Simulation summary

## TiNiSb (F-43m), (110) surface, 12.5 Å film
HSE06 results
work function Φ: 4.46 eV